Computed values

According to r²SCAN on HSE06 geometries, the gallium-antimony pair (Ga$_{\mathrm{Sn}}$–Sb$_{\mathrm{Sn}}$) in rutile SnO$_2$ in P4$_2$/mnm, No. 136 (charge +1, spin 1/2, about Cs symmetry, nucleus: Sn with 6 O at 2.07 Å, 4.66 Å from the atom with the most spin) (remark: the isotropic part lacks core polarization) has a Fermi contact term of the ¹¹⁹Sn hyperfine interaction of 24.8 MHz and an anisotropic part (A∥ − a)/2 of the ¹¹⁹Sn hyperfine interaction of 0.54 MHz.